According to PET-MAD-S 1.6 (machine-learned potential), NaLi$_2$Sc$_3$N$_3$Cl$_3$ [Cm] has a bulk modulus K of 69 GPa.
At the r2SCAN+D3(BJ) level, a two-dimensional (2D) nanosheet of magnesium aluminium hydride [P-3m1, trigonal] (3 layers) shows a z$_{max}$ − z$_{min}$ of the atomic positions of 18.15 angstrom and an average interlayer spacing of 5.723 angstrom.
According to revPBE, a two-dimensional (2D) nanosheet of ordered PbTe$_{0.25}$Se$_{0.75}$ (remark: doubtful: it includes the strain energy of another functional's geometry) has an enthalpy of mixing from the two-dimensional end members PbSe and PbTe of the same structure type of 15.77 meV/atom.
At the DFT-PBEsol level, the (11-20) surface of InGaAlAs3 [P3m1] (4.1 Å film) shows an EA of 3.71 eV.
At the r2SCAN+rVV10 level, the (010) face of copper diselenide [Pnnm, orthorhombic] (12.5 Å film) shows a work function φ of 5.30 eV.
At the MACE-MPA-0 (machine-learned potential) level, CNTiW [P3m1, trigonal] shows a bulk modulus K of 294 GPa.
According to DFT-r2SCAN, SnPbSi2CGe3 [Pm] has an average Si nearest-neighbor distance of 2.112 angstrom and an average Pb nearest-neighbor distance of 2.363 angstrom.
According to DFT-r2SCAN, a sheet of SnPtS2Se2 [Pm] (2 layers) (remark: doubtful) has an EA of 4.59 eV.